Simulation summary

trigonal Ni<sub>9</sub>PtMn<sub>2</sub> (P-3m1, #164) by PBEsol+SOC (remark: doubtful: it includes the strain energy of another functional's geometry) → ΔH<sub>mix</sub> relative to MnNi<sub>3</sub> (Pm-3m) and PtNi<sub>3</sub> (Pm-3m) 14.53 meV per atom
tetragonal NbLa<sub>2</sub>AsO<sub>8</sub> (I-4m2, #119) by HISS → shear sound speed (polycrystalline) 2.738 km s⁻¹, Debye temperature from elastic constants 367.1 K
Sr2Mg2SiGe (P4mm) by optB88-vdW → average volume per atom 26.4 Å3/atom
CuAlBr4 (I-4) by LDA+U → min. optical phonon freq. at Γ (imag. as negative) 51.31 cm⁻¹